Simulation summary

r2SCAN+SOC gives BaCu2S2 (I4/mmm) (remark: The undoped crystal's own electrons and holes change the coefficient by 10 μV/K or more up to 10¹⁸ per cm³ at 600 K and up to 10¹⁹ at 900 K, and the second set's often at heavier doping and lower temperature too. Those values, of which some even have their sign reversed, hang on the gap, and on giving electrons and holes the same relaxation time. r2SCAN usually makes a gap too narrow. HSE06 gives these bands a gap of 1.45 eV) an intrinsic a-axis thermopower at 600 K of -476 μV K⁻¹, an intrinsic a-axis thermopower at 900 K of -326 μV K⁻¹, a Seebeck coefficient Sc of the undoped material at 600 K of 262 μV K⁻¹ and a Seebeck coefficient Sc of the undoped material at 900 K of 353 μV K⁻¹.